Computed values

compound	symmetry	system	theory	remark	result
Ga3AsSb2	I-4m2	+1.2% uniaxial strain along [001]	PBEsol	-	E_strain 0.691 meV atom⁻¹; uniaxial stress (+ tensile, − compressive) 0.770 GPa
PdAg	P3m1	+2.4% biaxial strain in the (11-20) plane, other dimensions held	AM05	-	electronic density of states near the Fermi level (within about 0.2 eV) 0.741 states/eV per atom; mean Fermi speed 4.275 10⁵ m/s; E_strain 18.00 meV atom⁻¹; average in-plane stress (σ_xx + σ_yy)/2 (tensile > 0) 6.908 GPa
PbZnSSe	P3m1	+1.5% uniaxial strain along [1-100]	r2SCAN+D3(BJ)	-	calculated band gap 0.43 eV
CdZn4S3Se2	R3m	-	r2SCAN	-	formation energy from the elements -0.89 eV/atom
In2CS	R3m	-	LDA	-	volume 20.1 Å³/atom
GeSi5	P3m1	-	WC	-	formation energy from the elements 0.00 eV/atom
TaWCo6	P-6m2	-	rSCAN	-	electronic density of states near the Fermi level (within about 0.2 eV) 0.891 states/eV per atom
ordered PbS0.5Se0.5	P4/mmm	+3% uniaxial strain along [001], other dimensions held	PBEsol	without LO-TO splitting	top zone-centre optical mode 89 cm^-1
ordered CuIn0.5Ga0.5O2	P-6m2	-0.75% uniaxial strain along [0001]	SevenNet-l3i5+D3(BJ) (machine-learned potential)	-	E_strain 0.714 meV atom⁻¹; uniaxial stress (+ tensile, − compressive) -2.440 GPa
CdPbTe2	R-3m	+2.4% uniaxial strain along [0001]	LDA	-	calculated band gap 0.00 eV
cubic GaMn3	Fm-3m	-0.5% biaxial strain in the (001) plane	SevenNet-l3i5 (machine-learned potential)	not the ground state	volume 11.9 Å³/atom
NbYO4	P-4m2	-	PW91	doubtful: it includes the strain energy of another functional's geometry	formation energy from the elements -3.02 eV/atom
Pt3SSe5	P3m1	-0.5% uniaxial strain along [11-20]	PBE+D3(BJ)	-	electronic density of states near the Fermi level (within about 0.2 eV) 0.213 states/eV per atom; E_strain 0.221 meV atom⁻¹; uniaxial stress (+ tensile, − compressive) -0.691 GPa
ordered Mg2Ge0.5Si0.5O4	P3m1	+0.8% uniaxial strain along [0001]	HSE06@PBE	-	calculated band gap 5.85 eV
Ge2Sc2Te5	P-3m1	-	rVV10	-	directionally averaged hole effective mass (harmonic mean) 0.818 m_e
ReWSe4	-	freestanding sheet	PBEsol+SOC	-	work function φ 4.34 eV